First-principles data

## tetragonal BaScTi2O6 [No. 123]
MACE-MPA-0 (machine-learned potential) results
frequency of the lowest Γ-point optical mode (negative values denote imaginary frequencies): -247.0 cm⁻¹

## orthorhombic IrCoRhAl4 [No. 38], +2% biaxial strain in the (001) plane, other dimensions held
BEEF-vdW results
theoretical bandgap energy: 0.00 eV

## C26H26I2N2S3 [P-1]
TM results
remark: doubtful: it includes the strain energy of another functional's geometry
ΔHf: -0.05 eV per atom

## CsLiZrF6 [P312]
PET-MAD-S 1.6 (machine-learned potential) results
frequency of the lowest Γ-point optical mode (negative values denote imaginary frequencies): 51.12 cm⁻¹

## trigonal ordered Ba0.5Ca0.5HgAs [No. 164]
r2SCAN results
ΔHf: -0.72 eV per atom

## monoclinic Y3Hg4Al2 [No. 12]
HISS results
electronic density of states near the Fermi level (within about 0.2 eV): 0.394 states/eV per atom

## In4NP2As [C2]
HSE06 results
theoretical bandgap energy: 0.36 eV

## monoclinic Ge2BiSbSe6 [No. 8]
LDA results
remark: doubtful: it includes the strain energy of another functional's geometry
ΔHf: -0.25 eV per atom